Simulation summary

## the gas-phase dissociative electron attachment e⁻ + Ag(OH) → Ag⁻ + OH
ωB97M-V//ωB97X-D3(BJ) results
remark: not checked against measurements
thermochemical threshold E$_{th}$(0 K): 1.36 eV

## GaP in F$\bar{4}$3m, C substituting for Ga at the (110) antiphase boundary, laterally shifted from the ideal geometry, q = +1, referenced to the corresponding bulk site
PBEsol on rescaled r2SCAN geometries (VASP) results
remark: not checked against measurements; the reference site may not be converged
E$_{site}$ at d = 0.9 Å from the fault center (neighbors: 3 P, 1 Ga): -0.693 eV
E$_{site}$ at d = 2.9 Å from the fault center (next to 4 P): 0.203 eV

## Cl in hcp Ru at the symmetric tilt grain boundary with boundary plane (11$\bar{2}$1) and rotation axis [1$\bar{1}$00], area per solute atom of 0.84 nm²
r2SCAN meta-GGA results
remark: not checked against measurements; the host has moments that may be an artifact
FS segregation energy with the solute in its most stable site on either fracture surface, substitutional site in bulk Ru as zero (negative = bound): -6.68 eV

## CdRuY$_4$ in F$\bar{4}$3m, r2SCAN-relaxed structure
r2SCAN meta-GGA results
ρ₀ × λ, isotropic constant electron mean free path: 63.6 ×10⁻¹⁶ Ω m²

## the aqueous equilibrium [CdF3(H2O)3]⁻ + F⁻ ⇌ [CdF4(H2O)2]²⁻ + H2O
r2SCAN-D4/SMD//B3LYP-D4 with 12 explicit outer waters results
remark: the same calculation in ωB97M-V/SMD missed its lab check; the method's mean absolute error on like measurements is 1.9 log units
decadic logarithm of the complexation constant at 25 °C: -3.1

## InP, Al$_{\mathrm{In}}$, charge-neutral
PBEsol (partly with r2SCAN force constants) + T-matrix results
remark: not checked against measurements
ν$_{res}$ for phonon scattering: 2.9 THz

## an isolated pair of neutral Ga and Sn atoms, lowest electronic state found, relative to the separate atoms
scalar-relativistic MP2 results
remark: not checked against measurements
interaction energy at a separation of 1.4 Å: 27.17 eV
interaction energy at a separation of 1.5 Å: 17.30 eV
interaction energy at a separation of 1.6 Å: 10.90 eV
interaction energy at a separation of 1.8 Å: 3.583 eV
interaction energy at a separation of 2 Å: 0.407 eV
interaction energy at a separation of 2.2 Å: -1.233 eV

## slab model of the tetragonal ZrO$_2$ (112) surface (P42/nmc, free-standing, 8 cation layers), orientation given for a 3.6 × 3.6 × 5.2 Å bulk cell, each surface carrying 3 adsorbed HF per 37 Å²
r2SCAN on r2SCAN+rVV10 geometries results
remark: not checked against measurements; it may have no barrier to the lower form; sensitive to the arrangement of H; only metastable
vacuum-level difference ΔE$_{vac}$ between the two sides (absolute value): 0.01 eV

## gas-phase electron-impact dissociative ionization HfH + e⁻ → H⁺ + Hf + 2e⁻
r2SCAN-D4//ωB97X-D3(BJ) results
remark: not checked against measurements; an atom's spin-orbit lowering may be too small
thermochemical threshold E$_{th}$(0 K): 16.41 eV

## ZnGaInO$_4$ in P2/m, Zn$_{\mathrm{Ga}}$-Si$_{\mathrm{Ga}}$ associate, Ga and Zn ordered in rows, charge +1, spin 1/2, about C1 symmetry, nucleus: Zn with 5 O at 1.95 to 2.17 Å, part of the defect, 2.15 Å from the atom with the most spin
r2SCAN on HSE06 geometries results
remark: the sign means little, as η is near 1
eQV_zz/h (⁶⁷Zn): 15.7 MHz

## Zr$_2$CS MAX phase in P6$_3$/mmc, r2SCAN-relaxed structure
LAK + Boltzmann transport with a constant mean free path results
remark: not checked against measurements
transverse Lorentz-force magnetoresistance Δρ/ρ (mean over three axes, B × MFP = 100 T nm): 3.1 %
transverse Lorentz-force magnetoresistance Δρ/ρ (mean over three axes, B × MFP = 1000 T nm): 100 %
relative resistivity change from orbital motion in a longitudinal magnetic field, averaged over three axes at Bℓ = 100 T nm: 1.3 %
relative resistivity change from orbital motion in a longitudinal magnetic field, averaged over three axes at Bℓ = 1000 T nm: 24 %

## surface-bound CH$_3$C(CH$_2$)N on silicon-terminated Mo$_3$Si(110)
rev-vdW-DF2 results
closest C(ads)–Si(surf) contact: 1.94 Å
closest C(ads)–Mo(surf) contact: 2.27 Å
closest N(ads)–Si(surf) contact: 1.79 Å
closest N(ads)–Mo(surf) contact: 2.16 Å
longest C–H bond in the adsorbed species: 1.11 Å
longest intra-adsorbate C-C bond length: 1.52 Å

## bare RuAl(110), intact adsorbed Mo(CO)6, coverage 1.00 per nm²
r2SCAN on r2SCAN+rVV10 geometries results
remark: at best metastable, as a reacted form is lower
work function after adsorption: 5.38 eV

## Pca2₁ Hf$_{0.5}$Zr$_{0.5}$O$_2$ with 3.12% Sr on cation sites, compensated by vacancies on 1.56% of O sites, (111) film, -1% biaxial strain, one Zr$_{16}$Hf$_{15}$SrO$_{63}$ SQS
HSE06 on r2SCAN+rVV10 geometries results
remark: not checked against measurements
calculated band gap (counting any defect levels): 5.19 eV

## chromium atom replacing sulfur in a free-standing 2H-WS$_2$ monolayer
rev-vdW-DF2 results
remark: a lower bound, as the guest's own compounds aren't counted; not checked against measurements
formation energy of the neutral defect under W-rich conditions, with μ_Cr referenced to bcc Cr: 3.33 eV
formation energy of the neutral defect under S-rich conditions, with μ_Cr referenced to bcc Cr: 4.58 eV

## alpha-Ga$_2$O$_3$ in R$\bar{3}$c, Gd$_{\mathrm{Ga}}$
DD-RSH-CAM results
0–0 transition energy for electron capture starting from charge state +1: 4.37 eV
Franck-Condon shift d$_{FC}$ for capture of an electron by a center of charge +1: 1.61 eV
⟨ħω⟩ (e⁻ capture, initial q = +1): 54 meV
S (Huang–Rhys, lower bound) for e⁻ capture at q = +1: 29.8
classical electron capture barrier for charge state +1: 1.17 eV
PL band maximum ħω_max for radiative capture of a CBM electron in charge state +1: 2.75 eV

## OH- and H-passivated Si(100)-(2×1) with one of each on every dimer and the OH groups lined up on a single side of the row, (dimethylamino)trimethylsilane adsorbed, supercell area of 1.18 nm²
r2SCAN+rVV10 results
remark: not checked against measurements
non-dissociative adsorption energy (negative if bound): -0.81 eV

## gaseous Al(acac), name: (acetylacetonato)aluminium
B2GP-PLYP-D3(BJ)//ωB97X-D3(BJ) results
remark: not checked against measurements
ionisation energy (vertical): 7.18 eV
AIE: 6.68 eV
EA_vert: 0.19 eV
adiabatic electron affinity: 0.58 eV
VDE (anion): 0.90 eV

## reactant complex of the gas-phase reaction Zr(N(CH3)2)4 + HOSiH2OSiH2OH → Zr(OSiH2OSiH2OH)(N(CH3)2)3 + HN(CH3)2, singlet; second reactant: a molecular model of a pair of neighbouring silanols; surface modeled: silica
r2SCAN-D4//ωB97X-D3(BJ) results
remark: not checked against measurements
H$_{rel}$ (298 K, separated reactants as zero): -75.6 kJ/mol

## zinc-blende GeSi in F-43m, In on Ge's site, ordered model, charge -1
r2SCAN + T-matrix results
remark: not checked against measurements; the real, disordered material conducts heat much less well
ν$_{res}$ for phonon scattering: 2.3 THz

## clean ($\bar{1}$11) surface of monoclinic HfO$_2$, one impact of a neutral 5 eV F atom, perpendicular impact on a slab at 0 K, lateral offsets of 0.80 Å from O lying 1.2 Å below the uppermost host atom and 1.59 Å from Hf lying 1.2 Å below it, depth negative above that atom
r2SCAN molecular dynamics results
remark: the total energy wasn't well conserved; one trajectory, not a mean
slab kinetic energy at 1.2 fs: 0.00 eV
slab kinetic energy at 9.8 fs: 0.01 eV
slab kinetic energy at 18.2 fs: 0.06 eV
slab kinetic energy at 26.6 fs: 0.13 eV
slab kinetic energy at 35.6 fs: 0.81 eV
slab kinetic energy at 41.1 fs: 2.35 eV

## amorphous phase of In-Ga-Zn-O with 1:3:2 cation stoichiometry, O atom (bonded to 1 In, 1 Ga and 1 Zn; 2.96 Å from the defect) at an O vacancy (charge +2; the missing O was bonded to 2 In, 1 Ga and 1 Zn; nearest metals Ga at 2.1 Å, In at 2.3 Å, Zn at 2.5 Å, In at 2.7 Å and Ga at 3.6 Å)
LAK on r2SCAN geometries results
remark: such values missed their lab check; a learned potential made the glass; includes a lasting rearrangement of the glass
¹⁷O quadrupole coupling constant (C_Q): 4.00 MHz

## α-Al$_2$O$_3$ in R$\bar{3}$c, Cu$_{\mathrm{Al}}$, charge -1, spin 1/2, about C1 symmetry, nucleus: O with 3 Al at 1.80 to 1.92 Å and 1 Cu at 2.16 Å, 2.16 Å from the atom with the most spin
HSE06 hybrid DFT results
spin-up minus spin-down p occupation in the atom's PAW sphere: 0.014 electrons

## adlayer of atomic Si on Si/Ti-terminated C54-TiSi2(131) (axes a < b < c), A = 1.11 nm²
r2SCAN+rVV10//rev-vdW-DF2 results
remark: not checked against measurements; the surface itself rearranges; at best metastable in rev-vdW-DF2
E$_f$ per adsorbate at 18.1 nm⁻² (average, referenced to SiH$_4$(g) and H$_2$(g)): 0.02 eV